a hydrogen-like model (on r²SCAN+rVV10's band mass) run on Zn4TeSe3 (R3m), I on Te's site (remark: a hydrogen-like estimate) finished: donor ionisation energy EC − ED calculated with HSE06 = 0.02 eV, deepest defect level from the nearest band edge (HSE06) = 0.02 eV
the study of a defect in HSE06 (with r²SCAN's lattice and size correction) run on orthorhombic Y2Mo3O12 (Pbcn), Zr on Y's site finished: donor ionisation energy EC − ED calculated with HSE06 = 0.69 eV, acceptor transition level of the defect above the valence band maximum (HSE06) = 5.27 eV, deepest defect level from the nearest band edge (HSE06) = 0.69 eV
the study of a defect in HSE06 (with r²SCAN's lattice and size correction) run on neodymium arsenate (NdAsO4) (P21/c), substitutional Hf on the Nd site (HfNd) (remark: 4f levels left out) finished: donor ionisation energy EC − ED calculated with HSE06 = 2.13 eV, acceptor transition level of the defect above the valence band maximum (HSE06) = 4.17 eV, deepest defect level from the nearest band edge (HSE06) = 2.13 eV
the study of a defect in HSE06 (with r²SCAN's lattice and size correction) run on Mg6Se5S (C2/m), Ge on Mg's site finished: donor ionisation energy EC − ED calculated with HSE06 = 2.15 eV, deepest defect level from the nearest band edge (HSE06) = 0.63 eV
the study of a defect in HSE06 (with r²SCAN+rVV10's lattice and size correction) run on BiInS3 (P21/m), substitutional Nb on the Bi site (NbBi) finished: donor ionisation energy EC − ED calculated with HSE06 = 0.61 eV, acceptor transition level of the defect above the valence band maximum (HSE06) = 1.82 eV, deepest defect level from the nearest band edge (HSE06) = 0.85 eV
the study of a defect in HSE06 (with r²SCAN's lattice and size correction) run on scheelite-type yttrium orthovanadate, interstitial S (S_{i}) finished: donor ionisation energy EC − ED calculated with HSE06 = 1.68 eV, acceptor transition level of the defect above the valence band maximum (HSE06) = 2.83 eV, deepest defect level from the nearest band edge (HSE06) = 1.68 eV
the study of a defect in HSE06 (with r²SCAN's lattice and size correction) run on Ti7Sn3O20 (Cmmm), substitutional Nb on the Sn site (NbSn) finished: donor ionisation energy EC − ED calculated with HSE06 = 0.28 eV, deepest defect level from the nearest band edge (HSE06) = 0.28 eV
the study of a defect in HSE06 (with r²SCAN's lattice and size correction) run on Sc6WO12 (R-3), substitutional vanadium on the Sc site finished: donor ionisation energy EC − ED calculated with HSE06 = 2.17 eV, acceptor transition level of the defect above the valence band maximum (HSE06) = 3.90 eV, deepest defect level from the nearest band edge (HSE06) = 2.17 eV